Simulation summary

single gas-phase pair of neutral Co and Xe atoms, lowest state found, positive when the dipole vector (− to +) points toward Xe by scalar-relativistic r²SCAN => dipole moment with the atoms 1.3 Å apart -0.87 D, dipole moment with the atoms 1.4 Å apart -1.40 D, dipole moment with the atoms 1.5 Å apart -1.40 D, dipole moment with the atoms 1.6 Å apart -1.24 D, dipole moment with the atoms 1.8 Å apart -0.53 D, dipole moment with the atoms 2 Å apart 1.13 D
gaseous Ru(iPr-amd)2(CO)2, iPr-amd: N,N'-diisopropylacetamidinato by PBE0-D3(BJ) => μ 3.11 D, highest occupied molecular orbital (HOMO) energy -5.50 eV, calculated energy difference between the LUMO and the HOMO 5.19 eV, zero-point energy (ZPE) 1333.4 kJ/mol, standard-state entropy at 298 K 803 J/(mol K), ω of the strongest IR band (harmonic) 2046 cm-1